Simulation summary

crystal  symmetry  case  theory  result  measured
tetragonal YTiSi  P4/nmm  -  optB86b-vdW  D_calc 4.50 g/cm3; electronic DOS g(E_F) 1.03 per eV per atom  -
AlNbBr8  Cmcm  -  r²SCAN+rVV10  D_calc 3.99 g/cm3; energy relative to the most stable decomposition products 2 meV/atom; cohesion energy 3.34 eV atom⁻¹  -
monoclinic Zn2Sn2AsP3  C2  -  DFT (r2SCAN)  D_calc 4.79 g/cm3; energy relative to the most stable decomposition products 2 meV/atom; cohesion energy 3.07 eV atom⁻¹  -
orthorhombic Sr2ThO4  Pbam  no spin  r²SCAN+rVV10  D_calc 6.64 g/cm3; cohesion energy 6.61 eV atom⁻¹  -
In4Sn3O12  P-1  -  DFT (r2SCAN)  D_calc 7.23 g/cm3; energy relative to the most stable decomposition products 39 meV/atom; cohesion energy 4.63 eV atom⁻¹  In4Sn3O12 (rhombohedral, R-3): density = 7.303 g/cm³ (calculated from X-ray cell)
La3BiO6  I213  -  DFT (r2SCAN)  D_calc 6.58 g/cm3; energy relative to the most stable decomposition products 48 meV/atom; cohesion energy 6.17 eV atom⁻¹  -
La2Be2O5  C2/c  -  DFT (r2SCAN)  D_calc 6.07 g/cm3; energy relative to the most stable decomposition products 10 meV/atom; cohesion energy 6.66 eV atom⁻¹  density = 6.061 g/cm³ (monoclinic, single crystal, X-ray density, X-ray diffraction)
orthorhombic magnesium germanium nitride  Pna21  -  DFT (PBEsol)  D_calc 4.40 g/cm3; energy relative to the most stable decomposition products -243 meV/atom  density = 4.41 g/cm³ (X-ray density, X-ray powder diffraction)
tetragonal MgHg3S4  I-42m  -  DFT (r2SCAN)  D_calc 6.25 g/cm3; energy relative to the most stable decomposition products 38 meV/atom; cohesion energy 2.41 eV atom⁻¹  -
tetragonal Ag4SnSe5  I4/m  -  r²SCAN+rVV10  D_calc 7.37 g/cm3; energy relative to the most stable decomposition products 13 meV/atom; cohesion energy 3.17 eV atom⁻¹; electronic DOS g(E_F) 0.35 per eV per atom  -
tetragonal perovskite TiSnO3  P4mm  -  DFT (r2SCAN)  D_calc 5.37 g/cm3; cohesion energy 5.76 eV atom⁻¹  -
Ti2GeC MAX phase  P63/mmc  -  r²SCAN+rVV10  D_calc 5.67 g/cm3; energy relative to the most stable decomposition products -3 meV/atom; cohesion energy 6.32 eV atom⁻¹; electronic DOS g(E_F) 0.39 per eV per atom  density = 5.68 g/cm³ (theoretical density from lattice parameters)
rhombohedral Pd4Al3Ge  R3  -  DFT (r2SCAN)  D_calc 8.25 g/cm3; energy relative to the most stable decomposition products 24 meV/atom; cohesion energy 4.66 eV atom⁻¹; electronic DOS g(E_F) 0.20 per eV per atom  -
Tl5I2Cl3  C2/m  -  r²SCAN+rVV10  D_calc 6.35 g/cm3; energy relative to the most stable decomposition products 41 meV/atom; cohesion energy 2.84 eV atom⁻¹  -
trigonal HfTi2N3  P-3m1  -  DFT (r2SCAN)  D_calc 8.55 g/cm3; energy relative to the most stable decomposition products 37 meV/atom; cohesion energy 6.91 eV atom⁻¹; electronic DOS g(E_F) 0.35 per eV per atom  -
tetragonal Zr4FeCo  I422  -  DFT (r2SCAN)  D_calc 7.08 g/cm3; energy relative to the most stable decomposition products 81 meV/atom; cohesion energy 5.43 eV atom⁻¹; electronic DOS g(E_F) 0.75 per eV per atom  -